PBEsol predicts that Al2PAs (P3m1) (-3% biaxial strain in the (11-20) plane) has a static dielectric constant of 11.
PBE predicts that Ge3Si3N8 (P-6) (+1.5% biaxial strain in the (0001) plane, other dimensions held) has a static dielectric constant of 9.